DFT results

Compound; Space group; Functional; Remark; Computed band gap [eV]
VFe2; I4/mmm; LDA; doubtful; 0.0
Pd4SiGe; Imma; HISS; -; 0.0